Computed values

Within DFT-PBEsol, orthorhombic ordered Si<sub>0.5</sub>Ge<sub>0.5</sub> (space group No. 58) (constrained to the SiSn lattice) is found to have a bulk modulus of 22 GPa.

Within MACE-MPA-0 (machine-learned potential), orthorhombic As<sub>5</sub>B<sub>2</sub>Ga<sub>2</sub>In (space group No. 44) is found to have an elastic Debye temperature of 286.9 K.

Within rSCAN, cubic AgAuSn (space group No. 216) is found to have a volume of 22.5 Å³/atom.

6R-S<sub>2</sub>Ta was studied in vdW-DF-cx, where its density of states within about 0.2 eV of the Fermi level equals 0.564 states/eV per atom.

cubic La<sub>2</sub>Ni<sub>2</sub>O<sub>7</sub> (space group No. 227) was studied in DFT-HSE06, where its theoretical smallest direct gap equals 1.397 eV.

orthorhombic MoNbS<sub>4</sub> (space group No. 59) was studied in rVV10, where its bulk modulus equals 54 GPa.

Within HSE06+D3, trigonal Pt<sub>2</sub>S<sub>3</sub>Se<sub>3</sub>Sn (space group No. 156) (under biaxial strain of -0.8% in the (0001) plane) is found to have a volume of 21.3 Å³/atom.

Within PBEsol+SOC, tetragonal BeTe<sub>4</sub>Zn<sub>3</sub> (space group No. 115) is found to have a theoretical band gap of 1.28 eV.

Within DFT (LDA), KScTe2 (space group R-3m) is found to have an elastic constant C13 of 23.95 GPa, an elastic constant C33 of 61.80 GPa, an elastic constant C44 of 26.31 GPa, a Poisson's ratio (Hill average) of 0.250, a longitudinal speed of sound in a polycrystal of 3.824 km/s and a transverse speed of sound in a polycrystal of 2.209 km/s.

hexagonal InSn (space group No. 187) was studied in MACE-MPA-0 (machine-learned potential), where its formation energy equals 0.03 eV/atom.

trigonal CN<sub>2</sub>Nb<sub>2</sub>Ta (space group No. 164) was studied in MACE-MPA-0 (machine-learned potential), where its volume equals 11.1 Å³/atom.

Fe7RhNi2 (space group P3m1) was studied in PET-OMat-S (machine-learned potential) (remark: without LO-TO splitting), where its highest zone-center phonon frequency equals 299 cm-1.

Cu3As (space group Pm-3n) was studied in DFT-HSE06 (remark: doubtful), where its density of states within about 0.2 eV of the Fermi level equals 0.079 states/eV per atom.

Within SCAN+rVV10, tetragonal Ba<sub>2</sub>CoNZn (space group No. 123) is found to have a density of states within about 0.2 eV of the Fermi level of 0.544 states/eV per atom.

Within DFT-PBEsol, tetragonal Hf<sub>3</sub>Ir<sub>2</sub>Mn<sub>3</sub>Ru<sub>4</sub> (space group No. 123) is found to have a bulk modulus of 218 GPa.

cubic BMg<sub>2</sub>Pd<sub>6</sub> (space group No. 225) (+1.5% axial strain in the [110] direction) was studied in MS-PBEl, where its volume equals 14.5 Å³/atom.

monoclinic Bi<sub>3</sub>MoPRe (space group No. 8) was studied in MACE-MPA-0 (machine-learned potential), where its volume equals 21.6 Å³/atom.

rhombohedral Mo<sub>3</sub>W<sub>4</sub> (space group No. 166) was studied in DFT-PBEsol, where its density of states within about 0.2 eV of the Fermi level equals 0.512 states/eV per atom.

Within DFT-PBEsol, orthorhombic Rh<sub>4</sub>RuSi<sub>5</sub> (space group No. 65) is found to have a volume of 12.7 Å³/atom.

Within DFT-PBEsol, triclinic CaCuGe<sub>3</sub>Pd<sub>2</sub>Sr (space group No. 1) (-1% axial strain in the [001] direction) is found to have a density of states within about 0.4 eV of the Fermi level of 0.545 states/eV per atom, an energy relative to the unstrained cell of 0.329 meV/atom and a uniaxial stress, positive in tension of -0.526 GPa.

Co2Pt2Ni3 (space group C2/m) (+1.6% uniaxial strain along [010]) was studied in PBEsol+DMFT, where its largest lasting moment of a d shell in the paramagnet equals 1.203 μB, its largest instantaneous moment of a d shell equals 1.757 μB and its mass enhancement of the quasiparticles equals 2.415.

Within optPBE-vdW, cubic Fe<sub>2</sub>MnSi (space group No. 221) (remark: not the ground state) is found to have a net magnetic moment of 0.75 μB/atom. Measurements on Fe2MnSi (L2_1, Fm-3m) find a saturation moment per atom of 0.583 μB.

Within DFT-r2SCAN, orthorhombic B<sub>2</sub>GaIn<sub>4</sub>P<sub>7</sub> (space group No. 44) is found to have a volume of 20.3 Å³/atom.

monoclinic Ge<sub>3</sub>Nb<sub>2</sub>Zr<sub>2</sub> (space group No. 12) (under biaxial strain of +2.25% in the (001) plane) was studied in DFT-HSE06, where its theoretical band gap equals 0.00 eV.

Within DFT-r2SCAN, rhombohedral PdPtSi<sub>4</sub> (space group No. 166) is found to have a theoretical band gap of 0.00 eV.

Within MACE-MPA-0 (machine-learned potential), cubic Cs<sub>4</sub>MoS<sub>4</sub> (space group No. 215) (constrained to the Rb<sub>4</sub>MoS<sub>4</sub> lattice) is found to have a lowest optical phonon at the zone centre (negative if imaginary) of 21.19 cm⁻¹.

Within DFT-PBEsol, cubic AlCuFeTi (space group No. 216) is found to have a volume of 12.6 Å³/atom.

Within DFT-HSE06, monoclinic Cs<sub>2</sub>HKO<sub>8</sub>Se<sub>2</sub> (space group No. 12) (remark: doubtful) is found to have a hole mass (harmonic mean over directions) of 5.623 m_e.

Within DFT-r2SCAN, hexagonal CdSe (-1.2% axial strain in the [1-100] direction) is found to have a hole mass (harmonic mean over directions) of 0.282 m_e, an energy relative to the unstrained cell of 0.543 meV/atom and a uniaxial stress, positive in tension of -0.495 GPa. In experiments on unstrained CdSe (P63mc), the hole mass is 0.6 m_e.

Mo4NiGaC2 (space group P-6m2) was studied in DFT-r2SCAN (remark: doubtful: two programs disagree under PBEsol), where its extinction coefficient at 589 nm equals 3.507.

Within MGGAC, tetragonal AgCo<sub>2</sub>Ru<sub>2</sub> (space group No. 107) (constrained to the Ru<sub>2</sub>Co<sub>2</sub>Cu lattice) is found to have a theoretical band gap of 0.00 eV.

Within PET-OMAD-S (machine-learned potential), trigonal ordered Ta<sub>0.25</sub>Nb<sub>0.75</sub>Ni<sub>2</sub> (space group No. 156) (under biaxial strain of -0.5% in the (10-10) plane) is found to have an energy relative to the unstrained cell of 0.644 meV/atom and a mean in-plane stress, positive in tension of -1.636 GPa.